DFT results

compound; space group; method; result
PtLiF6; R-3; r2SCAN; avg. spin mag. moment per Pt (own + induced) 0.99 μ_B
C16H16; P-4n2; r²SCAN+rVV10; enthalpy of formation -0.01 eV atom⁻¹